{"formula": "4H-SiC", "case": "pair made of a magnesium atom occupying a silicon lattice site and a scandium atom occupying a silicon lattice site, 4H polytype, charge +1, spin 2, on the hexagonal site of Si and the quasi-cubic site of Si, about Cs symmetry, nucleus: C with 3 Si at 1.85 to 1.86 Å and 1 Mg at 2.15 Å, 6.63 Å from the atom with the most spin", "xc": "r²SCAN on HSE06 geometries", "remark": "the ground state is unsure; in a test radical the isotropic part was over 25% off the all-electron value", "isotropic ¹³C hyperfine coupling a [MHz]": 15.3, "axial ¹³C hyperfine coupling b (A∥ = a + 2b) [MHz]": 8.82}
{"formula": "diamond (C)", "case": "osmium substitutional, charge +1, spin 1/2, about D2d symmetry, nucleus: C with 4 C at 1.53 to 1.54 Å, 5.05 Å from the atom with the most spin, mean of 4 alike", "xc": "r²SCAN on HSE06 geometries", "remark": "another electronic state than HSE06's; in a test radical the isotropic part was over 25% off the all-electron value", "isotropic ¹³C hyperfine coupling a [MHz]": -0.43, "axial ¹³C hyperfine coupling b (A∥ = a + 2b) [MHz]": 0.10}